{"formula": "fluorinated α-Al2O3(0001), with 15.3 F per nm²", "case": "reaction Al(SCH3)2* + F* → Al vacancy + AlF(SCH3)2(g) at a top Al atom (originally bonded to 3 O and 3 F), 1.37 nm² cell", "xc": "HSE06-D3(BJ)//r2SCAN+rVV10", "remark": "not checked against measurements; a state may be metastable", "desorption energy of the etch product [eV]": 2.88}
{"formula": "gaseous Y(NHMe)3", "case": "name: tris(methylamido)yttrium", "xc": "binary-encounter-Bethe (BEB) theory on Hartree-Fock orbitals with an ωB97M-V threshold", "remark": "not checked against measurements", "electron-impact ionization rate coefficient (Maxwellian electrons, kT = 2 eV) [m³/s]": 9.2e-16, "electron-impact ionization rate coefficient (Maxwellian electrons, kT = 3 eV) [m³/s]": 5.8e-15, "electron-impact ionization rate coefficient (Maxwellian electrons, kT = 5 eV) [m³/s]": 3.2e-14, "electron-impact ionization rate coefficient (Maxwellian electrons, kT = 10 eV) [m³/s]": 1.5e-13}